First-principles data

crystal  symmetry  case  method  remark  result
one N atom replacing one O atom in amorphous In-Ga-Zn oxide (In:Ga:Zn atomic ratio 2:2:1)  -  site: O, original bonds: O–Ga 1.82 Å, O–Ga 1.86 Å, O–Zn 1.95 Å  DD-PBE0  a learned potential made the glass; not checked against measurements, and a related check on crystals missed; one site in one model  transition level ε(+/-) measured down from the CBM 0.93 eV; transition level ε(+/-) measured from the VBM 2.51 eV
dissociative electron capture by gaseous Ge(O)H<sub>2</sub> to give Ge(O)H + H⁻  -  -  r²SCAN-D4//ωB97X-D3(BJ)  not checked against measurements  thermodynamic energy threshold E<sub>thr</sub> at 0 K 2.07 eV
monoclinic ZnGaInO<sub>4</sub>  P2/m, no. 10  H<sub>i</sub>–F<sub>i</sub> center, no cation disorder, net spin moment per supercell 1 μB in charge state +1 and 0 μB in charge state 0  HSE06 + one-dimensional multiphonon theory  the same atoms are lower as another defect; other routes probably dominate; such values missed their lab check badly, and real capture can be far faster  direct multiphonon electron capture cross-section at 300 K, charge state +1 1.7e-17 cm²; direct multiphonon electron capture cross-section at 150 K, charge state +1 5.6e-18 cm²; direct multiphonon electron capture cross-section at 450 K, charge state +1 3.2e-17 cm²; direct multiphonon rate coefficient for electron capture at T = 300 K into the defect with initial charge q = +1 4e-10 cm³/s; thermal activation energy of σ<sub>n</sub> near 300 K, electron capture at q = +1 0.05 eV
insertion SiF<sub>4</sub>(g) + SiCl<sub>2</sub>(g) → SiCl<sub>2</sub>FSiF<sub>3</sub>(g)  -  -  PW6B95-D3(BJ)//ωB97X-D3(BJ)  -  ΔH of reaction at 298 K -109.9 kJ mol⁻¹
Co(acac) adsorbed on Co/Si-terminated CoSi(100)  -  acac: acetylacetonate  rev-vdW-DF2  -  net QTAIM charge on the adsorbate -1.15 e; ΔΦ upon adsorption (1 adsorbate per 1.17 nm²) -0.43 eV; highest harmonic vibrational frequency of the adsorbate 3065 cm⁻¹
pristine monoclinic ZrO<sub>2</sub>(-111)  -  F atom (in F5W; bonded to W, and to Zr of the surface; F-W 2.08 Å, F-surface Zr 2.14 Å) of reacted WF6 (split into F5W (on O and Zr) and F (on Zr)), at a coverage of 0.75/nm²  PBEsol ΔSCF on r²SCAN+rVV10 geometries  not checked against measurements; other products may be lower  chemical shift ΔE<sub>b</sub> of the fluorine 1s binding energy relative to fluorine bonded to tungsten in WF<sub>6</sub> vapour -3.33 eV
Σ41 (540)[001] symmetric tilt grain boundary in CsCl-type IrAl  -  -  RPBE  not checked against measurements; a lower structure may exist; may depend on the cell's size  grain boundary energy per unit area 1.083 J/m2
gaseous Ir(hfac)  -  name: (hexafluoroacetylacetonato)iridium  ωB97M-V//ωB97X-D3(BJ)  spin-contaminated  Ir 5d AO contribution to the excess-electron MO (optimized anion) 75 %; O 2p AO contribution to the excess-electron MO (optimized anion) 15 %; proportion of the added electron's orbital lying outside the occupied shells of the free atoms at the optimized anion geometry 7 %; excess-electron orbital RMS radius (optimised anion) 1.4 Å
As-for-N substitution at the (21-30) 180° domain wall of wurtzite-structure GaN  -  IDB* with kinks 2.5 u.c. apart, migration step = shift of the existing kinks, q = 0, A<sub>wall</sub> = 87 Å² per defect  PBEsol on r²SCAN+rVV10 geometries  not checked against measurements  energy of attraction between the defect and the domain wall (negative if they repel) 0.038 eV; energy difference between the two domains (absolute value) 0.000 eV
amorphous SiO<sub>2</sub> surface bearing 4.1 OH per square nanometer  -  etch step (*O)3Si(OH) + H2O(g) + NH3(g) → (*O)2Si(OH)2 + *OH + NH3(g) (H2O breaking the Si-O back bond, with NH3 as the proton's relay), scission of the 1.62 Å bond at the Si with starting Si-O bonds of 1.59, 1.62, 1.64 and 1.65 Å, in-plane cell area 1.45 nm²  rev-vdW-DF2//r²SCAN+rVV10  not checked against measurements; a better way to the gas may need less; one patch of a glass that a learned potential made; one site of one small amorphous model; the surface is metastable, as it has a lower form  desorption energy of the gas-phase product 0.81 eV
cubic Si  Fd-3m, no. 227  shear plane (001), shear direction [100], remaining stresses zero  r2SCAN  -  lowest Christoffel eigenvalue ρv² over all propagation directions at 14% shear strain 42.7 GPa; lowest Christoffel eigenvalue ρv² over all propagation directions at 21% shear strain 35.2 GPa
surface reaction Al(CH<sub>2</sub>CHCH<sub>2</sub>)(C<sub>2</sub>H<sub>5</sub>)_ads → Al(C<sub>2</sub>H<sub>5</sub>)_ads + CH<sub>2</sub>CHCH<sub>2</sub>_ads at the Al/Rh-terminated (110) surface of RhAl  -  -  harmonic transition-state theory on optB88-vdW//rev-vdW-DF2  the same calculation in rev-vdW-DF2 missed its lab check on barriers; a bond is so stretched that an adsorbate may be little more than its pieces  log₁₀ of the forward rate constant k<sub>f</sub> (s⁻¹) at 200 °C 11.0; log₁₀ of the forward rate constant k<sub>f</sub> (s⁻¹) at 300 °C 11.3; log₁₀ of the forward rate constant k<sub>f</sub> (s⁻¹) at 400 °C 11.5
orthorhombic Si<sub>2</sub>N<sub>2</sub>O  Cmc2<sub>1</sub>, no. 36  Vac<sub>N</sub> defect, net magnetization 0 μB (q = -1), 1 μB (q = -2)  HSE06 + one-dimensional multiphonon theory  such values missed their lab check badly, and real capture can be far faster  direct multiphonon electron capture cross-section at 300 K, charge state -1 7.3e-19 cm²; direct multiphonon electron capture cross-section at 150 K, charge state -1 6.1e-20 cm²; direct multiphonon electron capture cross-section at 450 K, charge state -1 2.4e-18 cm²; direct multiphonon rate coefficient for electron capture at T = 300 K into the defect with initial charge q = -1 1.3e-11 cm³/s; thermal activation energy of σ<sub>n</sub> near 300 K, electron capture at q = -1 0.08 eV
reaction SiCl* → Cl* + Si* on Si-terminated tetragonal MoSi2(112) precovered with 4.8 Si per nm²  -  in-plane cell area 1.24 nm²  harmonic transition-state theory on rev-vdW-DF2  this method missed its lab check on clean surfaces' barriers; the barrier may be far too high, as the path may not begin at the reactant's lowest pose; the surface itself rearranges; a lower path, on which other bonds change too, may exist  log₁₀ of the forward rate constant k<sub>f</sub> (s⁻¹) at 200 °C 2.2; log₁₀ of the forward rate constant k<sub>f</sub> (s⁻¹) at 300 °C 4.1; log₁₀ of the forward rate constant k<sub>f</sub> (s⁻¹) at 400 °C 5.4
splitting of chemisorbed NbCl<sub>4</sub> into adsorbed NbCl<sub>3</sub> and a chlorine adatom on Si-terminated NbSi<sub>2</sub>(10-12)  -  -  r²SCAN+rVV10//rev-vdW-DF2  this method puts whole depositions too far uphill; the surface itself rearranges  reaction energy E<sub>rxn</sub>, non-interacting separate adsorbates -0.98 eV
hydroxylated wz-ZnO(0001) slab with a bridging OH surface density of 5.6 nm⁻²  -  reaction OH* + BuSH → SBu* + H2O (BuSH = butanethiol), A = 1.08 nm², P = 10 Pa  transition-state theory on HSE06-D3(BJ)//r²SCAN+rVV10  not checked against measurements; an upper limit; the polar slab has an unscreened field; with estimated vibrations  E<sub>a</sub>,des of the gaseous product at 250 °C (Arrhenius) 1.08 eV; base-10 logarithm of the product desorption rate constant in s⁻¹ at 250 °C 5.4